{"compound": "CaNiRuGe2", "space_group": "I-4m2, tetragonal", "system": "(100) slab, thickness t = 8.0 Å", "method": "PBEsol", "work function [eV]": 4.16}
{"compound": "iridium diboride", "space_group": "Pmmn, orthorhombic", "system": "(100) slab, thickness t = 7.8 Å", "method": "HSE06", "work function [eV]": 5.23}
{"compound": "SrLaO4", "space_group": "Cm", "system": "(010) surface, 8.1 Å film", "method": "BLYP", "work function [eV]": 3.78}
{"compound": "Ti3MoN2", "space_group": "C2/m, monoclinic", "system": "(110) slab, thickness t = 11.3 Å", "method": "HSEsol", "work function [eV]": 3.31}
{"compound": "EuPdGe3", "space_group": "I4mm, tetragonal", "system": "(100) slab, thickness t = 4.4 Å", "method": "HISS", "work function [eV]": 4.44}
{"compound": "Y2PtTe", "system": "(11-20) film, about 10 Å thick (on the ordered crystal's own axes), with Sn for the outermost Pt", "method": "HSEsol+SOC", "work function [eV]": 3.93}
{"compound": "La5P4Sb", "space_group": "C2/m, monoclinic", "system": "(100) slab, thickness t = 18.6 Å", "method": "OFR2", "work function [eV]": 2.75}
{"compound": "TaNiGa", "system": "(110) thin film, approx. thickness 12 Å, Sn instead of the outermost Ga", "method": "PBEsol", "work function [eV]": 4.17}